Simulation summary

* O interstitial near the amorphous HfO$_{2}$/amorphous In$_{3}$GaZn$_{2}$O$_{8}$ interface, interface 1, 1.0 Å into a-HfO$_{2}$, bonds to 2 Hf + 1 O + 1 Zn (q = +2) and to 1 Hf + 1 In + 1 Zn (q = -2): HSE06 (remark: one site in one model; this method missed its lab check) +1/0 CTL referenced to the VBM of amorphous In$_{3}$GaZn$_{2}$O$_{8}$ 1.11 eV, E$_{c}$ − E(+1/0), amorphous In$_{3}$GaZn$_{2}$O$_{8}$ 1.16 eV, +1/0 CTL referenced to the VBM of amorphous HfO$_{2}$ 1.53 eV, E$_{c}$ − E(+1/0), amorphous HfO$_{2}$ 4.02 eV, 0/-2 CTL referenced to the VBM of amorphous In$_{3}$GaZn$_{2}$O$_{8}$ 1.60 eV, E$_{c}$ − E(0/-2), amorphous In$_{3}$GaZn$_{2}$O$_{8}$ 0.67 eV
* O interstitial near the amorphous Al$_{2}$O$_{3}$/amorphous In$_{3}$GaZn$_{2}$O$_{8}$ interface, 6.2 Å into the amorphous In$_{3}$GaZn$_{2}$O$_{8}$ layer from interface #2, charge-+2 geometry bonded to 1 In + 2 O, charge--2 geometry bonded to 2 In + 1 Zn: r2SCAN (remark: one site in one model; one charge is only metastable; the glass itself may hold the carrier; not converged with the cell's size; the same calculation in HSE06 missed its lab check) +2/+1 CTL referenced to the VBM of amorphous In$_{3}$GaZn$_{2}$O$_{8}$ -0.04 eV